Calculated properties

Ga2AlAs3 (Imm2), (010) slab, film thickness 12.1 Å
functional: GGA-PBEsol
ionization potential: 5.12 eV

CdHgZnTe3 (Imm2), (100) surface, 4.5 Å film
functional: RPBE
ionization potential: 5.05 eV

ordered GeTe0.25S0.75, 2D form
functional: GGA-PBE
ionization potential: 4.48 eV

Pb5S4Se (R-3m), (11-20) surface, 8.6 Å film
functional: GGA-PBE
ionization potential: 4.67 eV

ordered Sc0.5Al0.5N (P3m1), (11-20) slab, film thickness 10.0 Å
functional: GGA-PBE
ionization potential: 4.25 eV

Janus SnSSe (P3m1), sheet, 1 layer
functional: HSEsol
remark: doubtful
ionization potential: 6.56 eV

aluminium nitride, (10-10)-oriented slab, film thickness ~8 Å
functional: r²SCAN
ionization potential: 5.86 eV

ordered Sc2Se1.5Te1.5, neutral vacancy on the Se sublattice (6-fold site) in a sheet, 20-site supercell
functional: GGA-PBE
ionization potential: 4.94 eV

SnGeSSe (Pm), 2D form, 1 layer thick
functional: rev-vdW-DF2
remark: doubtful
ionization potential: 5.11 eV

monoclinic InGaO3 (C2/m), (001) slab, film thickness 17.9 Å
functional: r²SCAN
ionization potential: 6.74 eV

GaAl2NAs2 (Imm2), (100) slab, film thickness 7.6 Å
functional: r2SCAN+D3(BJ)
ionization potential: 5.45 eV

beta-gallium sesquioxide (C2/m), (001) slab, film thickness 11.3 Å
functional: r2SCAN+D3(BJ)
ionization potential: 7.07 eV